Calculated properties

LDA run on In6Te5S, 2D form (remark: doubtful: it includes the strain energy of another functional's geometry) finished: energy of mixing from InTe and InS as such sheets = 7.731 meV/atom